Calculated properties

Within MS1, NbGaSr2O6 [I4/m, #87] (remark: doubtful) is found to have a hole effective mass (harmonic mean over directions) of 1.452 mₑ.
CdZrGeO5 [C2/c] was studied in DFT-r2SCAN, where its hole effective mass (harmonic mean over directions) equals 2.723 mₑ.
PbLiSeI [R3m, #160] was studied in rMS-RPBEl, where its hole effective mass (harmonic mean over directions) equals 0.797 mₑ.
Within DFT-PBEsol, K3NbSe4 [I-43m] is found to have a hole effective mass (harmonic mean over directions) of 0.943 mₑ, a c11 of 38.25 GPa, a c12 of 5.17 GPa and a c44 of -3.88 GPa.
Within r²SCAN-L, ordered Sr0.5Ca0.5S [R-3m, #166] is found to have a hole effective mass (harmonic mean over directions) of 0.567 mₑ.
Within DFT-r2SCAN, Cd5S2Te3 [R3m] is found to have a hole effective mass (harmonic mean over directions) of 0.241 mₑ.
In3TeS2 [C2/m, #12] was studied in rVV10 (remark: doubtful: the gap is so narrow that the bands may be inverted), where its hole effective mass (harmonic mean over directions) equals 0.089 mₑ.
Within r²SCAN+rVV10+SOC, Y2GaInN4 [R3m, #160] is found to have a hole effective mass (harmonic mean over directions) of 0.434 mₑ.
AlAuS2 [P6_3/mmc, #194] was studied in r²SCAN+D4, where its hole effective mass (harmonic mean over directions) equals 0.628 mₑ.
Within TASK, NiMgO2 [Pmmm, #47] is found to have a hole effective mass (harmonic mean over directions) of 3.639 mₑ and a highest spin moment of any atom of 1.551 μB.
Within GLLB-SC, PtSn2HfS8 [C2/m, #12] (remark: doubtful) is found to have a hole effective mass (harmonic mean over directions) of 1.084 mₑ.
BiK2IO6 [Fm-3m, #225] was studied in DFT-r2SCAN (remark: doubtful: two programs disagree under PBEsol), where its hole effective mass (harmonic mean over directions) equals 0.621 mₑ.